Simulation summary

formula  case  functional  remark  result
aqueous-phase Ge–H bond breaking by the NH2O⁻ ion in GeH2(GeH3)-H (a molecular model of germanium)  associative pathway, 3 additional explicit waters, etchant concentration 1 mol/L  ωB97M-V/SMD//B3LYP-D4  this method missed its lab check; no saddle was found, so a constrained structure stands in for it  Gibbs free energy change ΔG on going from the separated reactants to the second TS (Ge–H scission) at 25 °C 117.1 kJ mol⁻¹
fluorinated wurtzite ZnO(10-10), with 11.9 F per nm²  ligand transfer F* + MoO2Cl2 → Cl* + MoO2FCl, which hands Cl to a top Zn atom (originally bonded to 4 F and 1 O), 1.34 nm² cell  ωB97M-V//r2SCAN+rVV10  not checked against measurements; other bonds change too; the surface is metastable, as it has a lower form  ΔE_rxn from the most strongly bound state found to the separated products 1.05 eV